Simulation summary

gaseous ZrF4(NCMe), name: (acetonitrile)tetrafluorozirconium; binary-encounter-Bethe (BEB) theory on G0W0 levels//ωB97X-D3(BJ) (remark: not checked against measurements); total electron-impact ionization cross section at 200 eV: 12.9 Å²; total electron-impact ionization cross section at 500 eV: 8.25 Å²; total electron-impact ionization cross section at 1000 eV: 5.19 Å²
gaseous AlHF2, name: difluorohydridoaluminium; binary-encounter-Bethe (BEB) theory on G0W0 levels//ωB97X-D3(BJ) (remark: not checked against measurements); total electron-impact ionization cross section at 200 eV: 4.43 Å²; total electron-impact ionization cross section at 500 eV: 2.82 Å²; total electron-impact ionization cross section at 1000 eV: 1.77 Å²
gaseous ClF5, name: chlorine pentafluoride; binary-encounter-Bethe (BEB) theory on G0W0 levels//ωB97X-D3(BJ) (remark: not checked against measurements); total electron-impact ionization cross section at 200 eV: 8.20 Å²; total electron-impact ionization cross section at 500 eV: 5.49 Å²; total electron-impact ionization cross section at 1000 eV: 3.51 Å²
gaseous ReO3Cl, name: chlorotrioxorhenium; binary-encounter-Bethe (BEB) theory on G0W0 levels//ωB97X-D3(BJ) (remark: not checked against measurements); total electron-impact ionization cross section at 200 eV: 9.75 Å²; total electron-impact ionization cross section at 500 eV: 6.04 Å²; total electron-impact ionization cross section at 1000 eV: 3.74 Å²
gaseous CrOF3, name: trifluorooxochromium; binary-encounter-Bethe (BEB) theory on G0W0 levels//ωB97X-D3(BJ) (remark: not checked against measurements); total electron-impact ionization cross section at 200 eV: 7.46 Å²; total electron-impact ionization cross section at 500 eV: 5.03 Å²; total electron-impact ionization cross section at 1000 eV: 3.23 Å²